Simulation summary

1. Cr₂SnSe₅ in C2/m: r2SCAN+rVV10 (remark: the magnetic order is undecided) maximum atomic magnetic moment μ_max 2.87 μB, Fermi-level spin polarization magnitude 0.00 %, magnetic energy difference ΔE = E_other − E_FM (lowest-energy other order) -3 meV per magnetic atom
2. Ba₂ZrMoO₆ in P4/mmm: r2SCAN+U (remark: the magnetic order is undecided) maximum atomic magnetic moment μ_max 1.17 μB, volume magnetization μ_0M 0.00 T, Fermi-level spin polarization magnitude 0.00 %
3. HfTiMn3Si in P63mc: r²SCAN (remark: the magnetic order is undecided) maximum atomic magnetic moment μ_max 2.52 μB, volume magnetization μ_0M 0.17 T, Fermi-level spin polarization magnitude 16 %
4. Ca₃₈Mn₇Bi₁₅N₁₅ in C2/m: r2SCAN+rVV10 maximum atomic magnetic moment μ_max 3.79 μB, volume magnetization μ_0M 0.00 T, magnetic energy difference ΔE = E_other − E_FM (lowest-energy other order) -103 meV per magnetic atom
5. GeTcO₄ in I4₁md: r²SCAN maximum atomic magnetic moment μ_max 1.60 μB, volume magnetization μ_0M 0.00 T, magnetic energy difference ΔE = E_other − E_FM (lowest-energy other order) -135 meV per magnetic atom
6. V₆Fe₁₂Ga₅Ge in Cmmm: r²SCAN maximum atomic magnetic moment μ_max 2.17 μB, volume magnetization μ_0M 0.00 T, Fermi-level spin polarization magnitude 0.00 %
7. KTcPO5 in C2: HSE06 maximum atomic magnetic moment μ_max 1.35 μB, volume magnetization μ_0M 0.00 T, magnetic energy difference ΔE = E_other − E_FM (lowest-energy other order) -317 meV per magnetic atom
8. BaV3NS4 in P21: r²SCAN maximum atomic magnetic moment μ_max 1.45 μB, volume magnetization μ_0M 0.00 T, magnetic energy difference ΔE = E_other − E_FM (lowest-energy other order) -29 meV per magnetic atom
9. Ba₂RuO₆ in Cm: r²SCAN (remark: the magnetic order is undecided) maximum atomic magnetic moment μ_max 0.94 μB, volume magnetization μ_0M 0.12 T, Fermi-level spin polarization magnitude 100 %, magnetic energy difference ΔE = E_other − E_FM (lowest-energy other order) 4 meV per magnetic atom
10. ScNbFe₃Co in R3m: revTPSS (remark: the magnetic order is undecided) maximum atomic magnetic moment μ_max 1.55 μB, volume magnetization μ_0M 0.00 T, Fermi-level spin polarization magnitude 0.00 %, magnetic energy difference ΔE = E_other − E_FM (lowest-energy other order) -5 meV per magnetic atom
11. RbMnGa₃ in Pm3̄m: r²SCAN maximum atomic magnetic moment μ_max 1.81 μB, volume magnetization μ_0M 0.10 T, Fermi-level spin polarization magnitude 72 %, magnetic energy difference ΔE = E_other − E_FM (lowest-energy other order) 15.4 meV per magnetic atom
12. ZnMn₂(PO₄)₂·H₂O in P2₁/c: r2SCAN+U maximum atomic magnetic moment μ_max 4.27 μB, volume magnetization μ_0M 0.00 T, magnetic energy difference ΔE = E_other − E_FM (lowest-energy other order) -9 meV per magnetic atom